Q: What does DFT (PBEsol) give for TaKO3 (space group Pm-3m, No. 221)?
A: The 589 nm reflectivity is 19.50 %, the n at 589 nm is 2.582 and the absorption index k at 589 nm is 0.000.
In experiments on it, the refractive index is 2.24 (cubic, single crystal, at 623 nm).

Task: estimate the r2SCAN+rVV10 result for LaVN2 (space group P4/mmm).
Answer: DOS near E_F (about ±0.4 eV) 0.364 states/eV per atom

Q: What does PBEsol+SOC give for PtGaNb3Ta3 (space group R3, No. 146) (1/1 superlattice)?
A: The DOS near E_F (about ±0.4 eV) is 1.096 states/eV per atom.

Task: estimate the r2SCAN meta-GGA result for Th2SnPbS6 (space group Pm) (1 + 1 superlattice).
Answer: formation energy per atom -1.57 eV atom⁻¹

Q: What does r2SCAN meta-GGA give for Pd2Ag4SrBa (space group Amm2, No. 38) (1/1 superlattice)?
A: The average distance from Sr to its 13 nearest neighbors is 3.379 Å.

Task: estimate the MACE-MPA-0 (machine-learned potential) result for Ru2Hf2SiGe (space group P-6m2, No. 187) (1/1 superlattice).
Answer: bulk modulus B 166 GPa

Q: What does MVS give for AuCuNiSr (space group Pm, No. 6) (1/1 superlattice)?
A: The calculated E_gap is 0.00 eV.

Q: What does SevenNet-l3i5 (machine-learned potential) give for ZnMgC (space group R-3m, No. 166) (4/4 superlattice)?
A: The bulk modulus B is 118 GPa.